Q: What does r2SCAN+rVV10 give for MnInSn2S5 (space group P21)?
A: The energy above the ground-state hull is 111 meV atom⁻¹, the cohesive energy E$_{c}$ is 3.78 eV/atom, the density ρ is 4.35 g cm⁻³ and the formation enthalpy with spin-orbit coupling is -0.617 eV/atom.

Q: What does DFT (r2SCAN) give for La2ScCu2 (space group P4/mbm)?
A: The La-5d N(E$_{F}$) per eV per La atom is 1.24, the La-4f N(E$_{F}$) per eV per La atom is 0.15, the Sc-3d N(E$_{F}$) per eV per Sc atom is 1.10 and the Cu-3d N(E$_{F}$) per eV per Cu atom is 0.070.

Task: estimate the r2SCAN+U+rVV10 result for Cl$_{6}$CsMoTl$_{2}$ (space group #14).
Answer: Mo-site V$_{zz}$ -0.79 ×10²¹ V/m², η$_{Q}$(Mo) 0.89, absolute value of the nuclear quadrupole coupling constant of molybdenum 0.420 MHz and highest nuclear quadrupole resonance frequency of molybdenum 0.113 MHz

Task: estimate the DFT (r2SCAN) result for O$_{6}$TeW (space group #148).
Answer: effective mass of electrons 0.63 m0